Computed values

We ran PBE+D3(BJ) on W4S5Se3 (No. 156) ((0001) plane strained biaxially by -1%) and found that its relative change in the (0001) interplanar spacing is 0.351 %.